clean TiN (100) facet, reaction MoCl5 → MoCl4* + Cl* at a full inhibitor layer of methanesulfonic acid (bound by MeSO3H → CH3SO3* + ½ H2; 5.6 per nm²), 1.78 nm² cell by optB88-vdW//r²SCAN+rVV10 (remark: not checked against measurements; from a constrained structure, not a true saddle; the adsorbed precursor is ionized, so this holds only at about one per cell) -> Ea from the adsorbed state 4.44 eV